Relaxed structures from a DFT study of In on P's site at the P core of the 90° Shockley partial in InP (F-43m)

They can include metastable forms and reference structures, such as a clean host or a free molecule. Learned potentials proposed many of the starting structures, and made any amorphous part.

The defect in the dipole's cell (In289P287, charge -1, net moment 1 μB), relaxed in r2SCAN:
576
Lattice="20.4103 -20.5032 0.021 22.9027 20.5032 -0.0398 0 0 16.707" pbc="T T T"
P 11.418 -10.681 0.021
P 21.132 -7.272 0.002
P 28.273 -7.296 0.001
In 30.672 -6.477 0.022
In 8.951 -6.376 0.015
In 23.541 -6.408 0
P 30.697 -3.925 0.011
P 8.853 -3.82 0.014
P 23.687 -3.847 -0.004
In 3.968 -2.986 0.006
In 18.923 -2.994 -0.003
P 19.357 -0.46 -0.009
In 1.123 0.418 0.004
In 8.19 0.398 0.033
P 36.868 2.922 -0.015
P 22.072 2.981 -0.01
In 17.377 3.897 -0.004
In 24.493 3.854 -0.01
P 17.442 6.44 0.003
P 24.602 6.41 -0.006
P 31.885 6.352 0.025
In 34.311 7.233 -0.006
In 19.833 7.278 -0.005
In 27.025 7.252 0
P 12.647 9.788 -0.015
P 19.842 9.827 0
P 27.055 9.815 -0.007
In 15.04 10.631 0.029
In 22.238 10.688 -0.011
In 29.474 10.676 0.005
P 22.185 13.244 -0.016
P 29.441 13.239 -0.017
In 17.388 14.031 -0.013
In 24.589 14.098 -0.023
P 3.547 -0.448 0.068
In 31.894 3.763 0.087
P 15.001 13.179 0.078
In 33.087 -3.154 0.17
In 14.541 0.589 0.197
In 33.994 -0.55 1.031
In 12.054 0.589 1.464
P 12.751 -3.728 1.927
P 36.374 -0.581 1.896
In 12.671 -6.307 2.029
In 25.382 0.431 1.989
In 40.862 0.433 2.043
P 11.425 3.033 2.014
In 6.758 3.891 2.031
In 13.787 3.936 2.046
In 9.069 7.279 2.029
In 23.226 17.504 2.048
P 22.862 20.051 2.048
P 17.619 -17.519 2.089
In 20.028 -16.662 2.094
P 19.911 -14.106 2.092
P 27.086 -14.065 2.066
In 15.024 -13.284 2.097
In 22.316 -13.254 2.091
P 15.034 -10.7 2.092
P 22.28 -10.696 2.088
P 29.454 -10.681 2.075
In 31.865 -9.889 2.088
In 10.216 -9.775 2.112
In 17.458 -9.836 2.094
In 24.679 -9.834 2.089
P 17.511 -7.268 2.098
P 24.708 -7.28 2.088
P 31.855 -7.35 2.093
P 10.231 -7.187 2.101
In 19.937 -6.414 2.092
In 27.107 -6.436 2.088
P 20.089 -3.854 2.096
P 27.198 -3.881 2.083
P 5.227 -3.824 2.105
In 36.578 -3.1 2.115
In 22.513 -2.977 2.079
In 29.584 -3.029 2.105
In 7.649 -2.922 2.14
In 15.275 -2.936 2.058
P 29.956 -0.497 2.083
P 15.903 -0.45 2.115
P 22.936 -0.438 2.057
In 4.795 0.424 2.132
In 18.273 0.419 2.106
P 4.395 2.97 2.071
P 18.507 2.975 2.082
P 25.713 2.979 2.063
In 35.52 3.671 2.087
In 20.9 3.846 2.083
In 28.177 3.801 2.074
P 35.511 6.288 2.067
P 21.006 6.403 2.084
P 28.248 6.374 2.08
P 13.841 6.47 2.08
In 30.684 7.225 2.12
In 16.245 7.262 2.091
In 23.407 7.271 2.083
P 16.245 9.807 2.11
P 23.438 9.831 2.079
P 30.706 9.81 2.091
In 18.636 10.661 2.089
In 25.849 10.689 2.078
P 18.585 13.211 2.086
P 25.814 13.25 2.069
In 20.97 14.085 2.073
In 28.229 14.12 2.074
P 20.838 16.638 2.055
In 34.229 -6.478 2.204
P 33.023 2.819 2.212
P 7.247 -0.383 2.253
P 34.174 -3.926 2.352
In 32.274 0.277 2.902
P 12.321 -0.428 3.852
P 13.857 -7.194 4.15
In 11.643 -2.893 4.087
P 39.683 -0.439 4.126
In 28.748 0.42 4.1
In 37.237 0.438 4.065
P 14.923 2.965 4.118
P 7.877 3.099 4.141
In 39.296 3.839 4.136
In 10.267 3.934 4.112
P 10.259 6.476 4.119
P 24.443 16.64 4.141
In 19.657 17.518 4.148
P 21.229 -17.527 4.182
In 23.628 -16.669 4.183
P 16.282 -14.105 4.181
P 23.509 -14.114 4.179
In 18.699 -13.253 4.179
In 25.903 -13.258 4.171
P 11.42 -10.693 4.191
P 18.674 -10.693 4.177
P 25.855 -10.706 4.174
In 28.252 -9.876 4.167
In 13.831 -9.78 4.169
In 21.087 -9.841 4.177
P 21.129 -7.283 4.176
P 28.248 -7.335 4.175
In 30.659 -6.58 4.182
In 16.306 -6.375 4.182
In 23.532 -6.416 4.174
In 9.031 -6.247 4.191
P 30.626 -4.057 4.17
P 23.661 -3.861 4.172
P 37.725 -3.925 4.218
P 16.424 -3.811 4.189
P 9.068 -3.64 4.197
In 3.942 -2.997 4.182
In 18.89 -2.974 4.177
In 26.064 -3.002 4.169
P 3.552 -0.453 4.174
P 26.372 -0.454 4.157
P 19.351 -0.443 4.233
In 1.149 0.426 4.153
In 14.715 0.393 4.191
In 21.78 0.428 4.174
P 29.356 2.93 4.195
P 22.087 2.978 4.164
P 36.869 2.972 4.162
In 17.311 3.825 4.161
In 24.507 3.845 4.153
P 31.88 6.337 4.232
P 17.408 6.384 4.176
P 24.618 6.409 4.162
In 19.804 7.244 4.17
In 34.312 7.218 4.153
In 12.655 7.286 4.167
In 27.039 7.269 4.16
P 12.643 9.825 4.172
P 19.828 9.799 4.172
P 27.081 9.839 4.16
In 15.048 10.626 4.2
In 22.224 10.671 4.167
In 29.503 10.723 4.168
P 15.024 13.167 4.242
P 22.176 13.227 4.159
P 29.51 13.305 4.155
In 17.403 14.034 4.191
In 24.578 14.086 4.155
In 31.871 3.747 4.29
In 8.367 0.582 4.38
In 32.911 -3.082 4.453
P 32.121 -0.655 5.318
In 10.851 0.583 5.649
P 30.031 -0.65 6.054
P 36.124 -0.497 6.142
In 40.896 0.434 6.192
P 11.434 3.032 6.175
In 20.889 3.831 6.248
In 28.129 3.849 6.247
In 13.824 3.852 6.221
P 13.837 6.409 6.236
In 9.069 7.272 6.22
In 23.404 7.258 6.248
In 25.846 10.673 6.247
P 25.805 13.233 6.239
In 28.218 14.099 6.235
P 20.853 16.638 6.236
In 23.239 17.511 6.235
P 22.908 20.064 6.219
P 17.613 -17.521 6.271
In 20.026 -16.665 6.272
P 19.906 -14.108 6.271
P 27.085 -14.072 6.274
In 22.313 -13.259 6.269
In 15.071 -13.231 6.268
P 15.05 -10.663 6.256
P 22.274 -10.702 6.268
P 29.451 -10.685 6.259
In 31.855 -9.876 6.284
In 10.217 -9.779 6.277
In 17.475 -9.824 6.264
In 24.673 -9.842 6.259
P 17.522 -7.264 6.257
P 24.694 -7.291 6.264
P 31.846 -7.337 6.291
P 10.23 -7.191 6.276
In 27.097 -6.47 6.267
In 34.237 -6.517 6.348
In 19.944 -6.414 6.263
In 12.669 -6.31 6.262
P 5.206 -3.852 6.26
P 20.088 -3.859 6.258
P 27.155 -3.922 6.27
P 12.739 -3.726 6.267
In 29.546 -3.159 6.259
In 22.508 -2.988 6.263
In 36.513 -3.043 6.269
In 7.617 -2.929 6.263
In 15.243 -2.921 6.3
P 7.001 -0.441 6.313
P 22.911 -0.448 6.272
In 4.635 0.418 6.297
In 18.113 0.424 6.307
In 25.306 0.458 6.269
P 4.385 2.976 6.258
P 18.483 2.969 6.253
P 25.683 2.997 6.258
In 35.655 3.839 6.28
In 6.758 3.881 6.257
P 21 6.392 6.255
P 28.23 6.41 6.261
P 35.557 6.401 6.254
In 16.23 7.245 6.264
In 30.665 7.255 6.293
P 16.241 9.795 6.284
P 23.435 9.818 6.251
P 30.7 9.831 6.263
In 18.638 10.638 6.264
P 18.601 13.186 6.267
In 20.98 14.083 6.25
P 34.189 -3.974 6.442
P 15.653 -0.384 6.416
P 33.231 2.943 6.413
In 33.843 0.471 6.851
P 10.581 -0.443 8.024
In 29.04 0.432 8.237
In 37.36 0.383 8.18
In 25.897 -13.208 8.347
P 25.873 -10.659 8.349
In 28.278 -9.827 8.346
P 13.889 -7.24 8.328
P 16.474 -3.852 8.347
P 37.696 -3.933 8.348
In 11.271 -2.912 8.258
P 19.345 -0.461 8.35
P 39.758 -0.46 8.287
P 26.572 -0.439 8.286
In 21.743 0.436 8.342
P 7.936 2.975 8.322
P 22.066 2.983 8.345
P 29.375 2.97 8.319
P 15.003 3.099 8.334
In 39.295 3.841 8.329
In 10.295 3.887 8.274
In 17.378 3.894 8.346
In 24.484 3.859 8.343
P 10.257 6.435 8.3
P 24.597 6.414 8.346
In 12.658 7.244 8.323
In 34.304 7.24 8.345
In 19.835 7.273 8.347
P 12.649 9.785 8.334
P 27.053 9.821 8.344
In 22.241 10.683 8.342
P 22.191 13.238 8.339
P 29.441 13.244 8.333
In 17.394 14.024 8.343
In 24.595 14.094 8.332
P 24.47 16.649 8.32
In 19.645 17.487 8.322
P 21.228 -17.527 8.362
In 23.622 -16.663 8.364
P 16.278 -14.101 8.362
P 23.515 -14.104 8.358
In 18.698 -13.248 8.361
P 11.413 -10.677 8.374
P 18.671 -10.686 8.358
In 13.839 -9.811 8.352
In 21.085 -9.834 8.356
P 21.128 -7.273 8.357
P 28.303 -7.274 8.354
In 8.952 -6.374 8.366
In 16.327 -6.405 8.351
In 23.537 -6.41 8.355
In 30.706 -6.441 8.374
P 23.672 -3.85 8.355
P 30.785 -3.878 8.363
P 8.854 -3.819 8.366
In 3.976 -2.987 8.362
In 18.916 -2.995 8.354
In 26.076 -2.972 8.351
P 3.566 -0.448 8.428
In 1.149 0.424 8.373
In 8.194 0.399 8.384
P 36.883 2.923 8.351
In 31.861 3.77 8.442
P 17.443 6.437 8.35
P 31.877 6.353 8.381
In 27.018 7.26 8.35
P 19.846 9.822 8.354
In 15.042 10.626 8.374
In 29.471 10.682 8.351
P 15.006 13.174 8.421
In 14.543 0.587 8.549
In 33.193 -3.085 8.606
P 33.948 -0.621 9.264
In 12.055 0.588 9.816
P 36.015 -0.636 10.117
P 12.75 -3.726 10.282
P 17.632 -17.516 10.445
In 20.04 -16.656 10.449
P 19.914 -14.101 10.446
P 27.085 -14.067 10.42
In 22.319 -13.249 10.444
P 15.032 -10.697 10.446
P 22.284 -10.692 10.441
P 29.449 -10.689 10.43
In 31.861 -9.91 10.439
In 17.458 -9.835 10.448
In 24.683 -9.829 10.441
P 31.845 -7.374 10.443
P 24.716 -7.275 10.439
In 19.935 -6.415 10.447
In 27.117 -6.43 10.437
In 12.67 -6.304 10.383
P 27.218 -3.872 10.428
In 22.505 -2.976 10.439
In 29.616 -3.045 10.44
In 15.274 -2.935 10.414
P 30.022 -0.504 10.361
P 22.917 -0.435 10.425
In 25.351 0.443 10.369
In 40.866 0.438 10.393
P 4.398 2.97 10.425
P 11.425 3.031 10.366
P 18.504 2.977 10.437
P 25.698 2.988 10.42
In 35.541 3.701 10.433
In 20.897 3.847 10.44
In 28.155 3.823 10.429
In 6.76 3.89 10.385
In 13.787 3.934 10.399
P 35.504 6.304 10.42
P 21.005 6.403 10.44
P 28.238 6.391 10.433
P 13.842 6.468 10.432
In 9.067 7.273 10.382
In 16.248 7.254 10.44
In 23.406 7.272 10.439
P 23.439 9.83 10.435
P 30.702 9.826 10.439
In 18.638 10.656 10.442
In 25.85 10.689 10.434
P 18.588 13.207 10.441
P 25.818 13.249 10.425
In 20.975 14.077 10.426
In 28.233 14.119 10.428
P 20.845 16.632 10.411
In 23.232 17.502 10.403
P 22.862 20.049 10.398
In 15.025 -13.279 10.451
In 10.214 -9.769 10.466
P 17.51 -7.268 10.453
P 10.23 -7.182 10.454
P 20.083 -3.854 10.453
P 5.233 -3.825 10.46
In 36.519 -3.15 10.456
In 7.654 -2.923 10.494
P 15.9 -0.449 10.472
In 4.811 0.426 10.488
In 18.269 0.42 10.466
In 30.669 7.247 10.466
P 16.248 9.798 10.454
In 34.227 -6.547 10.558
P 7.26 -0.383 10.607
P 33.021 2.883 10.579
P 34.167 -4.013 10.727
In 32.333 0.412 10.976
P 12.318 -0.427 12.207
In 11.643 -2.891 12.442
P 39.601 -0.447 12.41
In 28.83 0.418 12.409
In 37.115 0.402 12.37
P 21.234 -17.527 12.535
In 23.632 -16.668 12.537
P 16.275 -14.114 12.532
P 23.508 -14.114 12.532
In 18.694 -13.257 12.532
In 25.902 -13.259 12.525
P 11.42 -10.685 12.545
P 18.674 -10.696 12.53
P 25.852 -10.708 12.527
In 28.249 -9.881 12.522
In 13.832 -9.776 12.525
In 21.087 -9.84 12.529
P 21.134 -7.281 12.528
P 28.244 -7.34 12.526
P 13.858 -7.191 12.504
In 30.658 -6.603 12.536
In 16.307 -6.373 12.537
In 23.538 -6.411 12.524
In 9.032 -6.245 12.547
P 30.636 -4.082 12.508
P 23.676 -3.855 12.52
P 16.424 -3.81 12.545
In 3.946 -2.999 12.536
In 18.889 -2.973 12.535
In 26.08 -2.991 12.512
P 3.561 -0.455 12.522
P 26.438 -0.445 12.491
In 1.161 0.427 12.496
In 14.712 0.394 12.548
In 21.776 0.431 12.543
P 29.352 2.944 12.531
P 14.922 2.967 12.473
P 22.084 2.981 12.523
P 36.854 2.952 12.498
P 7.878 3.097 12.495
In 17.31 3.827 12.517
In 39.286 3.826 12.483
In 10.268 3.93 12.466
In 24.503 3.85 12.515
P 17.407 6.386 12.532
P 24.616 6.413 12.52
P 10.258 6.471 12.472
In 19.803 7.244 12.526
In 34.31 7.229 12.515
In 12.655 7.279 12.52
In 27.037 7.273 12.522
P 12.642 9.816 12.525
P 19.828 9.799 12.527
P 27.081 9.843 12.518
In 22.224 10.669 12.523
In 29.503 10.727 12.525
P 22.178 13.225 12.514
P 29.511 13.308 12.511
In 17.397 14.04 12.537
In 24.58 14.083 12.509
P 24.447 16.638 12.493
In 19.643 17.516 12.487
P 37.705 -3.912 12.559
P 9.069 -3.64 12.554
P 19.349 -0.441 12.595
P 31.869 6.375 12.572
In 15.055 10.596 12.552
P 15.035 13.13 12.591
In 8.369 0.581 12.739
In 31.841 3.801 12.652
In 32.926 -3.129 12.8
P 32.255 -0.641 13.412
In 10.85 0.582 14.009
P 30.194 -0.645 14.301
P 36.124 -0.498 14.493
In 40.872 0.43 14.483
P 11.434 3.032 14.53
P 22.893 20.064 14.537
P 17.604 -17.524 14.614
In 20.018 -16.669 14.62
P 19.903 -14.111 14.623
P 27.082 -14.076 14.627
In 22.31 -13.26 14.622
In 15.068 -13.234 14.621
P 15.051 -10.664 14.608
P 22.274 -10.701 14.62
P 29.446 -10.693 14.613
In 31.85 -9.89 14.638
In 10.219 -9.777 14.635
In 17.476 -9.824 14.617
In 24.672 -9.839 14.612
P 31.837 -7.353 14.649
P 17.526 -7.264 14.61
P 24.699 -7.285 14.615
P 10.231 -7.189 14.632
In 27.101 -6.457 14.615
In 19.949 -6.412 14.615
In 12.669 -6.309 14.617
P 5.205 -3.854 14.617
P 20.099 -3.857 14.609
P 27.177 -3.904 14.609
P 12.739 -3.724 14.623
In 29.574 -3.137 14.577
In 22.522 -2.984 14.613
In 36.497 -3.033 14.625
In 7.615 -2.93 14.618
P 22.948 -0.447 14.62
In 25.358 0.448 14.611
P 4.383 2.973 14.612
P 18.482 2.972 14.61
P 25.69 2.993 14.61
In 20.888 3.835 14.606
In 28.135 3.841 14.601
In 35.626 3.826 14.622
In 6.757 3.877 14.611
In 13.823 3.853 14.577
P 13.836 6.409 14.593
P 21 6.395 14.612
P 28.236 6.404 14.615
P 35.557 6.395 14.603
In 16.23 7.243 14.623
In 9.066 7.265 14.573
In 23.404 7.259 14.607
P 16.24 9.791 14.648
P 23.435 9.819 14.609
P 30.7 9.837 14.619
In 18.634 10.644 14.616
In 25.847 10.673 14.606
P 18.595 13.193 14.616
P 25.805 13.233 14.596
In 20.975 14.086 14.599
In 28.218 14.097 14.593
P 20.844 16.642 14.576
In 23.231 17.512 14.578
In 34.238 -6.563 14.691
In 15.242 -2.92 14.656
P 6.998 -0.442 14.668
In 4.631 0.415 14.651
In 18.11 0.427 14.666
P 33.195 2.969 14.709
In 30.667 7.262 14.654
P 34.192 -4.032 14.775
P 15.651 -0.383 14.772
In 33.78 0.473 15.143
P 10.578 -0.444 16.382
In 37.422 0.393 16.516
In 11.27 -2.912 16.614
P 39.817 -0.454 16.603
P 26.648 -0.444 16.618
In 29.156 0.423 16.572
In 10.294 3.888 16.629
P 21.217 -17.531 16.711
In 23.613 -16.67 16.716
P 16.279 -14.102 16.713
P 23.508 -14.111 16.71
In 18.697 -13.249 16.714
In 25.89 -13.217 16.7
P 18.672 -10.687 16.711
P 25.861 -10.67 16.703
In 13.841 -9.811 16.705
In 21.086 -9.833 16.71
In 28.265 -9.844 16.698
P 13.892 -7.24 16.681
In 16.33 -6.405 16.703
P 16.479 -3.851 16.699
P 37.694 -3.93 16.695
In 26.095 -2.968 16.697
In 21.76 0.433 16.684
P 7.935 2.974 16.676
P 29.403 2.967 16.662
P 15.002 3.101 16.689
In 39.277 3.838 16.677
P 10.256 6.435 16.655
In 12.656 7.246 16.679
P 24.46 16.653 16.669
In 19.641 17.495 16.666
